Computed values

Crystal; System; Theory; Remark; Result
lone Ne atom on a substrate-free monolayer of hexagonal BN with one vacant N site; the relaxed defect's two sides differ, and one is called the upper; HSE06-D3(BJ) on r2SCAN+rVV10 geometries; r2SCAN+rVV10 missed its lab check on the few such cases measured; adsorption energy (in its physisorption well on the upper side, negative if bound) -0.032 eV
Si in place of one Ru atom 0.2 Å below the Ru/Si-terminated CsCl-type RuSi(110) surface; -; rev-vdW-DF2; -; "signed vertical distance of Si above the clean slab's top atoms -0.19 Å; Si offset from the lattice site 0.02 Å; nearest-neighbor Si–Ru distance 2.56 Å; interatomic distance between Si and the closest other Si 2.58 Å; Si Bader charge 0.21 e; maximum displacement of the host atoms 0.37 Å"